We ran r2SCAN-L on YCuPb5 (P4/mmm) and found that its density of states within about 0.2 eV of the Fermi level is 0.506 states/eV per atom.

When Mo$_{6}$PtAg (No. 200) is calculated with PET-OMAD-S (machine-learned potential), the volume is 15.3 Å³ per atom.

When phosphorus(III) chloride (No. 173) (at p = 1 GPa) is calculated with HSE06+D3, the volume is 28.2 Å³ per atom.

When tin monocarbide (No. 136) is calculated with rev-vdW-DF2, the volume is 17.1 Å³ per atom.

When CoPt$_{3}$O$_{6}$ (No. 65) (at p = 4 GPa) is calculated with MS1 (remark: not the ground state), the volume is 11.0 Å³ per atom.

When Al$_{4}$N$_{3}$As (No. 166) is calculated with PET-OMAD-S (machine-learned potential), the lowest optical phonon at the zone centre (negative if imaginary) is 41.46 cm⁻¹.

We ran PET-OMAD-S (machine-learned potential) on PdAg (No. 187) and found that its volume is 15.5 Å³ per atom.

When silver aluminum disulfide (No. 33) (at p = 2 GPa) is calculated with DFT (r2SCAN), the theoretical band gap is 2.76 eV. In experiments on AgAlS2 (chalcopyrite, I-42d) at ambient pressure, the band gap is 3.13 eV.